Simulation summary

| formula | symmetry | method | result | measured |
|---|---|---|---|---|
| Zn$_{3}$S$_{2}$Cl$_{2}$ | Cm | r²SCAN | density 3.47 g/cm³; cohesive energy 2.94 eV/atom | - |
| SrAl$_{2}$ | P4/nmm | r²SCAN | density 2.98 g/cm³; cohesive energy 3.28 eV/atom; states at Fermi level 0.191 per eV per atom | SrAl2 (orthorhombic, Imma): density 3.12 g/cm³ |
| GaZrS | P4/nmm | r2SCAN+rVV10 | density 6.02 g/cm³; cohesive energy 5.30 eV/atom; states at Fermi level 0.397 per eV per atom | - |
| YThN$_{2}$ | I4$_{1}$/amd | r²SCAN | density 9.02 g/cm³; energy above competing phases 24 meV/atom; cohesive energy 6.73 eV/atom; states at Fermi level 0.27 per eV per atom | - |